DFT results

Within PBEsol, cubic CaTaFe4 (F-43m) is found to have a lattice constant a of 6.886 Å, a density of 9.039 g/cm³, a mean distance to the nearest neighbour of 2.566 Å, a shortest distance from Fe to its first shell of neighbours of 2.422 Å and a longest distance from Fe to its first shell of neighbours of 2.448 Å.
Within r2SCAN, Ta2NbMoP4 (P3m1) (+3% biaxial strain in the (0001) plane) is found to have a lattice constant a of 3.402 Å, a lattice constant c of 12.84 Å, a density of 8.701 g/cm³, a mean distance to the nearest neighbour of 2.530 Å, a shortest distance from Mo to its first shell of neighbours of 2.495 Å and a longest distance from Mo to its first shell of neighbours of 2.496 Å.
orthorhombic Al5PAs3Sb (Imm2) (-1.2% biaxial strain in the (001) plane) was studied in PBE, where its lattice constant a equals 4.044 Å, its lattice constant b equals 4.044 Å, its lattice constant c equals 29.22 Å, its density equals 3.562 g/cm³, its mean distance to the nearest neighbour equals 2.476 Å and its shortest distance from P to its first shell of neighbours equals 2.419 Å.
Within PBE, trigonal Hf3NbFe8 (P3m1) (spins ferromagnetic) is found to have a lattice constant a of 4.919 Å, a lattice constant c of 8.004 Å, a density of 10.64 g/cm³ and a mean distance to the nearest neighbour of 2.580 Å.